Computed values

According to DFT (PBEsol), a Zn atom occupying an Al lattice site in C11b FeAl2 (1 in 18) has an a of 2.964 Å, a c-axis lattice parameter of 8.511 Å, an average distance from the impurity site to the 14 nearest atoms of 2.716 Å and a change in average atomic volume of -0.022 %.
At the PBE+D3 level, rhombohedral BiAlO3 (R3c) shows a computed E_gap of 2.7 eV.
According to rev-vdW-DF2, a two-dimensional crystal of ordered In0.25Ga0.75Se (No. 8) (1 layer) (remark: doubtful) has an ionization energy of 6.1 eV.
At the DFT (r2SCAN) level, neutral interstitial O in Ag9Ga2Sn (No. 147) (36-atom cell) shows a largest displacement of a host atom of 0.571 Å.
At the DFT (PBE) level, substitutional Pb in Tl (No. 194) (under -1% of biaxial strain in the (0001) plane, 1 in 36) shows a substitutional energy of 0.0 eV.
According to DFT (PBEsol), LuH2 (No. 139) (under -2% of biaxial strain in the (001) plane) has a near-Fermi-level density of states (DOS, window half-width ≈ 0.4 eV) of 0.189 states/eV per atom.
According to DFT (PBEsol), the (11-20) L11 NiCu surface (7.4 Å film) has an E_surf of 2.4 J/m².
According to DFT (PBEsol), the (010) Fe4Ni surface (No. 69) (3.9 Å film) has a computed E_gap of 0.0 eV.
According to DFT (PBEsol), a (110)-cut slab of IrAl (about 11 Å thick, with Pt for the outermost Al) has an average distance from each atom to its closest neighbor of 2.545 Å, a vertical height h between the lowest and highest atoms of 8.933 Å and a substituent–host nearest-neighbor distance in the film of 2.616 Å.
At the SevenNet-l3i5 (machine-learned potential) level, a neutral Ga antisite on the In site in CuPt-ordered In0.5Ga0.5P (28-atom cell, from the pure elements) shows a ΔE_f of -0.5 eV.
At the DFT (LDA) level, the (010) surface of orthorhombic ZnSiN2 (Pna21) (15.6 Å film) shows an electron affinity of 3.4 eV.
At the DFT (PBEsol) level, the (100) beta-Sn-type InSb surface (14.5 Å film) shows an E_vac − E_F of 4.3 eV. Experimentally, InSb (zincblende, F-43m) has a work function of 4.8 eV (300 K).